Simulation summary

At the transition-state theory on optB88-vdW//r²SCAN+rVV10 level, the reaction O-[C4H12NSi]* + HfCl4 → O-HfCl3* + [C4H12NSi]Cl* at a full inhibitor layer of (dimethylamino)trimethylsilane (bound by SiMe3(NMe2) → SiC4H12N* + CH3*; 0.9 per nm²) on adsorbate-free amorphous Al2O3 (A = 1.11 nm², P = 10 Pa) (remark: not checked against measurements; from a constrained structure, not a true saddle; one patch of a glass that a learned potential made; the product can fall back, so it assumes a further step that takes 1 s; with estimated vibrations) shows a log10 of the net rate per site in s⁻¹ at 150 °C, ignoring competing reactions of -16.1, a log10 of the net rate per site in s⁻¹ at 250 °C, ignoring competing reactions of -10.5 and a log10 of the net rate per site in s⁻¹ at 350 °C, ignoring competing reactions of -7.8.

According to DD-r²SCAN, the point defect S_C in 4H-SiC (h configuration on the C sublattice, M(q = +1) = 1 μ_B, M(q = 0) = 0 μ_B) has a configuration coordinate displacement ΔQ for the +1/0 transition of 1.16 amu^½ Å and a largest single-atom relaxation between charge states +1 and 0 of 0.17 Å.

According to DFT (r2SCAN), grain boundary diffusion of O along the Σ5 (310)[001] symmetric tilt grain boundary in fcc Rh (remark: this method missed its lab check) has a ΔE_sub of O relative to the most stable O state there of 0.37 eV and an excess energy of O on an interstitial site over the most favorable O configuration there of 0.00 eV.

According to hybrid DFT (HSE06), the point defect H_i in MgO (lowest-energy structure on the migration pathway) (remark: a rival form or path lies close; not checked against measurements) has a lowest diagonal component of the elastic dipole tensor in its principal axes, for charge state +1 and a Fermi level at the valence band edge (positive if it swells the crystal) of 1.4 eV, a P_2 (principal elastic dipole components ordered P_1 ≤ P_2 ≤ P_3, positive = expansive), q = +1, E_F = E_VBM of 6.8 eV and a P_max(q = +1, E_F = E_VBM), largest eigenvalue of the elastic dipole tensor (positive = expansion) of 6.8 eV.

According to r²SCAN + T-matrix and Boltzmann transport, Be on Zn's site in wurtzite ZnO (P63mc) (neutral, 1e20 defects/cm³, averaged over directions) (remark: this method missed its lab check) has a lattice thermal conductivity κ_L at 300 K for a boundary mean free path of 20 nm of 9.61 W/m·K, a lattice thermal conductivity κ_L at 300 K for a boundary mean free path of 100 nm of 18.0 W/m·K and a lattice thermal conductivity κ_L at 300 K for a boundary mean free path of 1000 nm of 28.9 W/m·K.

According to HSE06 on r²SCAN geometries, an O atom (bonded to 2 In and 2 Zn; 2.89 Å from the defect) at interstitial H (charge -1; as a hydroxyl; nearest metals Zn at 2.4 Å, Zn at 2.5 Å, In at 2.6 Å, In at 2.8 Å and In at 3.0 Å) in amorphous oxide with a metal composition of In:Ga:Zn = 2:1:1 (remark: such values missed their lab check; a learned potential made the glass; metals trap two of the electrons, and in HSE06 such forms are almost never as stable as charge +1) has a ¹⁷O quadrupolar coupling constant C_Q of -2.83 MHz.

According to HSE06 ΔSCF on r²SCAN+rVV10 geometries, an N atom (in C4H12NSi; bonded to H, C and Si, and to Hf of the surface) of reacted SiH2(NHtBu)2 (split into C4H12NSi (on Hf and O) and C4H10N (on Hf)) on clean m-HfO2(-111) (adsorbed at an areal density of 0.76/nm²) (remark: not checked against measurements; other products may be lower) has a core-level N 1s binding-energy shift (relative to N bonded to H, C and Si in gaseous SiH2(NHtBu)2) of 1.08 eV.

According to HSE06 on r²SCAN geometries, an In atom (bonded to 6 O; to 5 O without the defect; 2.76 Å from the defect) at interstitial H (charge -1; as a hydroxyl; nearest metals Ga at 2.4 Å, In at 2.6 Å, In at 2.7 Å, In at 2.8 Å and In at 3.2 Å) in amorphous oxide with a metal composition of In:Ga:Zn = 4:1:1 (remark: such values missed their lab check, which had only other elements; a learned potential made the glass; metals trap two of the electrons, and in HSE06 such forms are almost never as stable as charge +1; includes a lasting rearrangement of the glass) has a ¹¹⁵In NMR quadrupolar coupling parameter C_Q of -309 MHz.

According to scalar-relativistic MP2, an isolated neutral Cl–Sn atom pair (lowest state found, classical two-body scattering using the repulsive portion of V(R), COM collision energy) (remark: not checked against measurements; less sure, as one determinant describes the pair poorly) has a momentum-transfer cross section at 1000 eV of 1.35 Å².

According to ωB97M-V//r²SCAN+rVV10, hydroxylated bixbyite Y2O3(111) (3.1 bridging OH per nm²) with adsorbed CH4 (molecular adsorption, coverage 0.52 nm⁻²) (remark: not checked against measurements) has an E_slab+ads − E_slab − E_ads,free of -0.32 eV.

At the r²SCAN+rVV10 level, the band of the torsion of OH bonded to Si (mixed with the motion of the slab's own bonds; skeletal bend at Si bonded to four O; the lower in wavenumber of 2 such; one mode per cell) at the reacting site after the step O-H* + Hf(NEtMe)4 → O-Hf(NEtMe)3* + HNEtMe on amorphous SiO2 with 4.1 OH per nm² (1.5 nm² cell) (remark: such values missed their lab check in r2SCAN+rVV10; one small patch, and a learned potential made the glass; the product may have lower forms; less sure, as it couples to atoms that were held) shows a harmonic frequency ω of 791 cm⁻¹.

At the HSE06 ΔSCF on r²SCAN geometries level, the point defect Ge_Hf in ordered Hf0.5Zr0.5O2 (#7) (polar orthorhombic phase, Hf and Zr in alternate (001) planes, charge -2, atom: O with 2 Zr at 2.06 to 2.18 Å, 1 Hf at 2.07 Å and 1 Ge at 2.66 Å, 2.7 Å from the defect) (remark: such values missed their lab check) shows an O 1s core-level shift relative to the same site in the perfect crystal of -1.05 eV and an O 1s core-level shift with respect to the site-averaged pristine bulk value of -0.80 eV.

According to B3LYP-D4/C-PCM with no outer waters, [RuF5(OH)]3- (solvent: water) (octahedral, S = 1/2) has a highest normal-mode frequency (harmonic) of 3745 cm⁻¹.

According to DFT (r2SCAN), an O atom (bonded to 2 Ga and 1 Zn; 3.98 Å from the defect) at interstitial H (charge -1; as a hydroxyl; nearest metals Ga at 2.2 Å, Ga at 2.3 Å, Ga at 2.6 Å, Zn at 2.7 Å and Ga at 2.8 Å) in a-InGaZnO4 cooled at a rate of 270 × 10¹² K/s (remark: such values missed their lab check; a learned potential made the glass; metals trap two of the electrons, and in HSE06 such forms are almost never as stable as charge +1; includes a lasting rearrangement of the glass) has a ¹⁷O quadrupolar coupling constant C_Q of 4.97 MHz and an electric-field-gradient (EFG) asymmetry η of 0.26.

According to r²SCAN+rVV10, monolayer MoS2 with an adsorbed Nb_4 cluster (most stable horizontal arrangement) has a closest Nb···Nb contact within the cluster of 2.56 Å, a shortest distance to a surface S atom of 2.26 Å, a Bader charge transfer from the cluster to the support (positive when the cluster loses electrons) of 2.98 e, a m_s of the cluster (Hirshfeld, net) of 2.0 Bohr magnetons and a cluster adhesion energy referenced to the unrelaxed gas-phase cluster in its supported shape (positive means bound) of 7.65 eV.

At the DFT (r2SCAN) level, Cu migration by the vacancy mechanism in Ta2AlC (P63/mmc) (on Al's site, paired with a vacancy of Al) (remark: this method missed its lab check) shows an E_a for diffusion at constant c_v of 0.82 eV.